indium aluminum telluride InAl3Te4 [P63mc] | HSE06 + spin-orbit coupling | carrier concentration n = p in the undoped material at 600 K: 2.8e+14 cm⁻³ | carrier concentration n = p in the undoped material at 900 K: 3.3e+16 cm⁻³
cubic BaSnO3 [Pm-3m] | r2SCAN + spin-orbit coupling | carrier concentration n = p in the undoped material at 900 K: 6.4e+15 cm⁻³
BiAlAsO6 [P-31c] | HSE06 + spin-orbit coupling | carrier concentration n = p in the undoped material at room temperature: 4.4e+20 cm⁻³ | carrier concentration n = p in the undoped material at 600 K: 6.9e+20 cm⁻³ | carrier concentration n = p in the undoped material at 900 K: 9.6e+20 cm⁻³
Cs2PdAs2 [Cmcm] | HSE06 + spin-orbit coupling | carrier concentration n = p in the undoped material at 900 K: 6e+16 cm⁻³
Na2AuBi [Cmcm] | r2SCAN + spin-orbit coupling (remark: The undoped crystal's own electrons and holes change the coefficient by 10 μV/K or more up to 10¹⁸ per cm³ at 300 K, up to 10¹⁹ at 600 K and up to 10²⁰ at 900 K, and the second set's often at heavier doping and lower temperature too. Those values hang on the gap, and on giving electrons and holes the same relaxation time. r2SCAN usually makes a gap too narrow. HSE06 gives these bands a gap of 0.39 eV) | carrier concentration n = p in the undoped material at room temperature: 9.8e+16 cm⁻³ | carrier concentration n = p in the undoped material at 600 K: 3.9e+18 cm⁻³ | carrier concentration n = p in the undoped material at 900 K: 1.9e+19 cm⁻³
SrGeO3 [Pm-3m] | r2SCAN + spin-orbit coupling (remark: The undoped crystal's own electrons and holes change the coefficient by 10 μV/K or more up to 10¹⁹ per cm³ at 900 K, and the second set's often at heavier doping and lower temperature too. Those values hang on the gap, and on giving electrons and holes the same relaxation time. r2SCAN usually makes a gap too narrow. HSE06 gives these bands a gap of 2.01 eV) | carrier concentration n = p in the undoped material at 600 K: 6.7e+15 cm⁻³ | carrier concentration n = p in the undoped material at 900 K: 2.7e+17 cm⁻³
α-RuP4 [P21/c] | HSE06 + spin-orbit coupling | carrier concentration n = p in the undoped material at 900 K: 3.3e+16 cm⁻³
HgAs2O6 [P-31m] | r2SCAN + spin-orbit coupling | carrier concentration n = p in the undoped material at 900 K: 1.6e+16 cm⁻³
barium yttrium copper selenide BaYCuSe3 [Cmcm] | HSE06 + spin-orbit coupling | carrier concentration n = p in the undoped material at 900 K: 1.5e+15 cm⁻³
silver copper indium sulfide AgCuIn2S4 [I-4] | HSE06 + spin-orbit coupling | carrier concentration n = p in the undoped material at 900 K: 1.8e+16 cm⁻³
ErBi2O4Br [P4/mmm] | r2SCAN + spin-orbit coupling | carrier concentration n = p in the undoped material at 900 K: 2.4e+15 cm⁻³
B32 LiAl | r2SCAN + spin-orbit coupling (remark: The undoped crystal's own electrons and holes change the coefficient by 10 μV/K or more up to 10²⁰ per cm³ at 300 K, up to 10²¹ at 600 K and up to 10²¹ at 900 K, and the second set's often at heavier doping and lower temperature too. Those values, of which some even have their sign reversed, hang on the overlap, and on giving electrons and holes the same relaxation time. r2SCAN can close a real gap. HSE06 gives these bands no gap) | carrier concentration n = p in the undoped material at room temperature: 5.7e+20 cm⁻³ | carrier concentration n = p in the undoped material at 600 K: 6.2e+20 cm⁻³ | carrier concentration n = p in the undoped material at 900 K: 7.1e+20 cm⁻³
titanium platinum gallium antimonide Ti2Pt2GaSb [I-42d] | HSE06 + spin-orbit coupling | carrier concentration n = p in the undoped material at 900 K: 1.5e+17 cm⁻³
cuprite Cu2O | r2SCAN + spin-orbit coupling (remark: The undoped crystal's own electrons and holes change the coefficient by 10 μV/K or more up to 10¹⁸ per cm³ at 600 K and up to 10¹⁹ at 900 K, and the second set's often at heavier doping and lower temperature too. Those values, of which some even have their sign reversed, hang on the gap, and on giving electrons and holes the same relaxation time. r2SCAN usually makes a gap too narrow. HSE06 gives these bands a gap of 1.92 eV) | carrier concentration n = p in the undoped material at 600 K: 1e+17 cm⁻³ | carrier concentration n = p in the undoped material at 900 K: 2.3e+18 cm⁻³
BaSr2CaSb2O [I4mm] | r2SCAN + spin-orbit coupling (remark: The undoped crystal's own electrons and holes change the coefficient by 10 μV/K or more up to 10¹⁸ per cm³ at 900 K, and the second set's often at heavier doping and lower temperature too. Those values hang on the gap, and on giving electrons and holes the same relaxation time. r2SCAN usually makes a gap too narrow. HSE06 gives these bands a gap of 1.27 eV) | carrier concentration n = p in the undoped material at 600 K: 9.8e+14 cm⁻³ | carrier concentration n = p in the undoped material at 900 K: 6e+16 cm⁻³
gold indium sulfide AuIn5S8 [F-43m] | HSE06 + spin-orbit coupling | carrier concentration n = p in the undoped material at 600 K: 3e+17 cm⁻³ | carrier concentration n = p in the undoped material at 900 K: 3e+18 cm⁻³